Formula, Space group, Case, Method, Remark, Total magnetic moment per cell [Bohr magnetons]
MnAu2Al, "P6_3/mmc, no. 194", "neutral interstitial oxygen, 32 atoms/cell", SOGGA, doubtful, 33.45